Simulation summary

the adsorption system BHOC(CF3)(CHC(CF3)(O)) on ruthenium (0001) was studied in RPBE//rev-vdW-DF2 (remark: the same calculation in rev-vdW-DF2 missed its lab check; some starts fell apart, so it may be short-lived), where its ΔE_f (references: BH3(g), H2O(g), CH4(g), HF(g), H2(g)) equals 9.39 eV.
An O atom (bonded to 1 In and 2 Ga at 1.83 to 2.20 Å) in underdense amorphous InGaZnO4 of density 5.53 g/cm³ (melt-quench model no. 5, without defects) was studied in LAK on r2SCAN geometries (remark: such values missed their lab check; a learned potential made the glass), where its NQCC C_Q for ¹⁷O equals 5.35 MHz.
A surface O atom (bonded to 2 Si, and to Hf of the adsorbate; 2.4 Å below the adsorbate-free surface's top heavy atom) beside reacted Hf(OMe)4 (split into C3H9HfO3 (on O and Si) and CH3O (on Si)) on SiO2 (amorphous, dried, strained and exposed Si, free OH: 1.4/nm²) (at a coverage of 0.69/nm²) was studied in r2SCAN on r2SCAN+rVV10 geometries (remark: one small patch, and a learned potential made the glass; the surface is metastable, as it has a lower form; other products may be lower), where its Bader atomic charge q(O) in the electronic ground state equals -1.61 e and its Bader charge on core-ionised O, counting the hole's positive charge equals -0.92 e.
Within PBEsol on r2SCAN geometries, cesium interstitial in hydrogenated SiCN glass, 39 at.% hydrogen (q = +1 e, averaged over the simulation cells) (remark: not checked against measurements; the glass is a bond-switching model) is found to have a diffusion barrier for 10 Å of travel starting at the global-minimum site of 0.93 eV.
Within r2SCAN+rVV10//rev-vdW-DF2, SiCl2 on a C54 TiSi2(131) surface terminated by both Si and Ti atoms (indexed with a < b < c) (remark: the same calculation in rev-vdW-DF2 missed its lab check; some starts fell apart, so it may be short-lived) is found to have an adsorption energy ΔE_ads (exothermic negative) of -3.86 eV and an energy of formation from HCl(g), SiH4(g) and H2(g) of -3.78 eV.
Within optB86b-vdW, the WSe2/H-WSTe heterobilayer (AbA CbC stacking, Janus layer Te–W–S, all listed bottom to top) (sites labeled bottom to top, uppercase for anions and lowercase for cations, strained to the same lattice parameter) (remark: not checked against measurements; sensitive to the choice of valence shells) is found to have an energy difference ΔE with respect to the AbA BaB stacking order of 39.58 meV per unit cell and a van der Waals gap (distance between facing atomic planes) of 3.553 Å.
Within ωB97M-V//ωB97X-D3(BJ), the gas-phase dissociation MoCp(OMe)⁺ → MoCp⁺ + OCH3 (remark: not checked against measurements) is found to have a ΔE of dissociation at 0 K of 4.59 eV.
Within HSE06 on r2SCAN geometries, an O atom (bonded to 3 In; 2.67 Å from the defect) at interstitial H (charge -1; as H on metal; nearest metals In at 1.9 Å, In at 2.0 Å, In at 2.2 Å, In at 3.2 Å and Zn at 3.3 Å) in amorphous In-Zn-O with In:Zn = 5:1 (remark: such values missed their lab check; a learned potential made the glass; usually not the lowest form at this charge) is found to have a NQCC C_Q for ¹⁷O of 5.15 MHz.
an isolated slab of 4 cation layers cleaved from bulk rutile TiO2 (P42/mnm) along the (110) plane (2×1 in-plane cell, 2 excess O bonded as peroxide on each of the two surfaces per 38 Å²) was studied in one-shot HSE06 on r2SCAN+rVV10 orbitals and geometries (remark: not checked against measurements; one-shot gaps come out too wide in this compound; the k-mesh can miss a band edge), where its mean of the top- and bottom-surface EAs equals 4.57 eV and its calculated band gap E_g (counting any surface states) equals 4.15 eV.
Within r2SCAN, H solute atom at the [1-10]-axis Σ3 symmetric tilt CSL boundary on the (111) plane of bcc W (Γ = 1/0.70 atoms/nm²) (remark: only its sign was checked against measurements) is found to have a Rice-Wang ΔW_sep per solute, most favorable free-surface site on either side of the fracture (< 0 embrittling) of -0.51 eV and a solute-induced change in work of separation, with the solute at its most stable site on either fracture surface of -0.12 J m-2.
Within PBEsol, HfO2 in space group Pca2₁ (No. 29) ((011) film, +3% biaxial strain, homogeneous switching via Pbcm with O crossing the cation planes) (remark: the same calculation in r2SCAN+rVV10 missed its lab check; real films switch at far lower fields) is found to have an E_c,int from the path's maximum slope, forward direction of 15.9 MV/cm and an intrinsic E_c from the steepest slope of the path (backward) of 15.9 MV/cm.
wurtzite ZnO with Mg on 33.3% of the cation sites ((0001) film at +1% biaxial strain, one quasi-random Zn32Mg16O48 cell) was studied in r2SCAN+rVV10, where its Zn effective coordination number equals 4.0, its average length of bonds to Zn equals 1.978 Å, its Mg effective coordination number equals 4.0, its average length of bonds to Mg equals 1.968 Å, its O effective coordination number equals 4.0 and its average length of bonds to O equals 1.974 Å.
An In atom (with a share of the trapped electrons; neighbours O at 2.10, 2.14, 2.16 and 2.32 Å; nearest metal In at 2.79 Å; 2.38 Å from the defect) at interstitial H (charge -1; as a hydroxyl; nearest metals Ga at 2.4 Å, In at 2.4 Å, Ga at 2.4 Å, In at 2.7 Å and Ga at 2.7 Å) in amorphous In-Ga-O with In:Ga = 2:1 was studied in r2SCAN (remark: a learned potential made the glass; the structure isn't a minimum in HSE06; metals trap two of the electrons, and in HSE06 such forms are almost never as stable as charge +1), where its Δn_s in the atomic sphere relative to the same atom without the defect equals 0.06.
the gas-phase reaction [BeBr2]2 → 2 BeBr2 was studied in CCSD(T)//PBE0-D3(BJ) (remark: not checked against measurements), where its enthalpy of dissociation at 298 K equals 97.7 kJ/mol.
gaseous ZrClBr3 (name: tribromochlorozirconium) was studied in B2GP-PLYP-D3(BJ)//ωB97X-D3(BJ), where its VIE equals 10.73 eV.
Within HSE06, a Si dangling bond (backed by two Ge and one O) with added O near the interface of HfO2/SiO2 on Si0.75Ge0.25(001) strained to Si (0.4 Å into Si0.75Ge0.25 from interface 4, bottom Si0.75Ge0.25 (001) face / SiO2) (remark: one site in one model) is found to have a net spin magnetic moment in charge state +1 of 0.00 μB, a distance from the O atom to its nearest bonded neighbor, Si, in the +1 charge state of 1.526 Å and a Q(O) from IAO analysis, charge state +1 of -0.90 e.
Within DD-r2SCAN, the point defect Cd_Al in 2H-aluminum nitride (ground-state structure at each charge state q) (remark: not checked against measurements) is found to have an algebraically smallest eigenvalue of P_ij, the elastic dipole tensor, in the 0 charge state (positive if the crystal expands) of 10.6 eV, an intermediate principal elastic dipole component, charge 0 (sign convention: positive = expansive) of 15.8 eV and a largest principal value of the elastic dipole tensor in charge state 0 (positive for lattice expansion) of 15.8 eV.
The reaction Hf(NMe2)4 → C8H23HfN4* + H* (by C-H scission; Hf(NMe2)4 = tetrakis(dimethylamido)hafnium) at a full inhibitor layer of HCOOH (bound by HCOOH → CHO2* + ½ H2; 6.7 per nm²) on clean (111) surface of copper (in-plane cell area 1.48 nm², pressure of the gas 10 Pa) was studied in transition-state theory on optB88-vdW//r2SCAN+rVV10 (remark: not checked against measurements; an unconfirmed saddle; assumes that the H is carried off; the inhibitors move aside, over an unknown barrier; with estimated vibrations), where its log10 of net reaction events per site per second at 150 °C, disregarding competing reactions equals 0.8, its log10 of net reaction events per site per second at 250 °C, disregarding competing reactions equals -0.4 and its log10 of net reaction events per site per second at 350 °C, disregarding competing reactions equals -1.2.
ZrO2:Y,Ta (6.25 and 6.25 cat%, respectively) in the monoclinic P21/c phase (Zr28Y2Ta2O64 SQS supercell, one configuration, matched to the polar phase's (001) plane at -2% biaxial strain, own lowest-energy orientation) was studied in PBEsol (remark: not checked against measurements), where its shortest lattice parameter of the pseudocubic cell equals 4.957 Å, its intermediate pseudocubic lattice parameter equals 5.155 Å and its longest pseudocubic lattice constant equals 5.379 Å.
Within r2SCAN, slip by 1/3[-12-10] on (10-10) in Re (P63/mmc) (under 3% tensile strain along the plane's normal, counting the work against that constant stress) is found to have a modulus of the Burgers vector for this slip of 2.759 Å.
Within LAK on r2SCAN geometries, an O atom (bonded to 1 Ga and 2 Zn; 3.20 Å from the defect) at an O vacancy (charge 0; the missing O was bonded to 3 In and 1 Ga; nearest metals Ga at 1.7 Å, In at 2.2 Å, In at 2.5 Å, In at 2.6 Å and Zn at 3.1 Å) in amorphous InGaZnO_x (In/Ga/Zn molar ratio 1/3/2) (remark: such values missed their lab check; a learned potential made the glass) is found to have a NQCC C_Q for ¹⁷O of 3.07 MHz.
Within transition-state theory on rev-vdW-DF2//r2SCAN+rVV10, the reaction MoCl5 → MoCl4* + Cl* at a full inhibitor layer of hexafluoroacetylacetone (enol) (bound by Hhfac → C5HO2F6* + ½ H2; 2.8 per nm²) on bare TiN(100) surface (in-plane cell area 1.78 nm², pressure of the gas 10 Pa) (remark: not checked against measurements; an unconfirmed saddle; the adsorbed precursor is ionized, so this holds only at about one per cell; with estimated vibrations) is found to have an Arrhenius activation energy of the reaction from the adsorbed state at 400 °C of 1.41 eV, a decadic logarithm of the rate coefficient in s⁻¹ for reaction out of the adsorbed state at 400 °C of 0.2 and a log10 of the forward rate per site in s⁻¹ at 400 °C, ignoring the reverse reaction of -9.1.
Within PBEsol on r2SCAN geometries, Zr monovacancy in a-Ru50Zr50 (site average) (remark: not checked against measurements; a learned potential made the glass; only 1 site gave a value; sites were chosen for an easy hop of the host's atom) is found to have an E_vac^f (reference: elemental bulk Zr) of 3.28 eV.
a vacancy of Ga in free-standing monolayer GaSe was studied in dielectric-dependent range-separated hybrid r2SCAN (remark: such values missed their lab check), where its (-/2-) charge transition level above the VBM equals 3.53 eV, its (-/2-) charge transition level below the CBM equals 0.21 eV and its defect level ε(-1/-2) with respect to the vacuum level equals -3.26 eV.